DFT results

gaseous ZnC11H23NO in the saturated vapor over solid Zn2(C9H18NO)2(Et)2 (C9H18NO has SMILES CC1(C)CCCC(C)(C)N1[O-]), molecular crystal, space group P-1, 1 formula unit per primitive cell, an ordered model of a disordered crystal
functional: r2SCAN+rVV10//rev-vdW-DF2
remark: the same calculation in rev-vdW-DF2 missed its lab check on differences between like compounds; melting and decomposition are ignored
mole fraction x at the 1 Torr vapor-pressure temperature: 0.063

gaseous HgI2 in the saturated vapor over solid HgI2, layered structure, space group I41/amd, 8 formula units per primitive cell
functional: rev-vdW-DF2
remark: this method missed its lab check on differences between like compounds; melting and decomposition are ignored; this functional's sublimation energies depend on the pseudopotentials
mole fraction x at the 1 Torr vapor-pressure temperature: 1